Simulation summary

According to r2SCAN+rVV10//rev-vdW-DF2, Mo(cyclo[CCHCHCHCH])(CO)2(NO) adsorbed on Mo(110) (remark: the same calculation in rev-vdW-DF2 missed its lab check; a ligand is bound by another atom than usual; some starts fell apart, so it may be short-lived) has an E_form (ref. Mo(s), CH₄(g), H₂O(g), NH₃(g), H₂(g)) of 7.12 eV.
At the optB88-vdW//rev-vdW-DF2 level, SiH3 adsorbed on Ru(0001) precovered with 2.5 acac per nm² (1.59 nm² cell, acac: acetylacetonate) (remark: the same calculation in rev-vdW-DF2 missed its lab check on clean surfaces) shows an E_f (vs. SiH₄(g), H₂(g)) of -2.08 eV.
According to HISS, interstitial F in amorphous InGaZnO4 (cooled at 3 K/ps) (at a site where it rests at charge -1 as a fluoride ion, with F bonded to Ga at 2.08 Å, Zn at 2.15 Å, Zn at 2.17 Å, Fermi level at the conduction band minimum, against ½F2) (remark: a learned potential made the glass; not checked against measurements; one site in one model) has a ΔEf (charge -1) of -3.73 eV.
According to optB88-vdW//rev-vdW-DF2, CH₂CHCH₂O adsorbed on CO-precovered Rh(111) with 5.7 CO per nm² (surface cell area 1.57 nm²) (remark: the same calculation in rev-vdW-DF2 missed its lab check on clean surfaces) has a formation energy (gas-phase references: CH₄, H₂O, H₂) of 2.27 eV.